When a C vacancy near the interface of SiO2 on the polar faces of 4H-SiC (model 3) (1.2 Å into the 4H-SiC from interface 1, the Si face, (0001), of 4H-SiC against SiO2, at a site bonded to 4 Si) is calculated with r2SCAN (remark: one site in one model; the same calculation in HSE06 missed its lab check), the ε(0/-1) − E_VBM, 4H-SiC is 2.32 eV.